{"formula": "manganese ditelluride (MnTe2)", "sg": "P-3m1", "case": "Fe_Mn defect, substituted fraction x = 1/9", "xc": "rVV10", "cell parameter a [Å]": 3.891, "c-axis length [Å]": 6.048, "average distance from the impurity site to the 6 nearest atoms [Å]": 2.641, "ΔV_atom/V_atom [%]": -1.236}